Computed values

Formula; Symmetry; Theory; Calculated band gap [eV]
ordered Cu₃P₀.₅As₀.₅; No. 123; SCAN; 0.00
SrZnSn₂O₆; No. 123; LDA; 0.26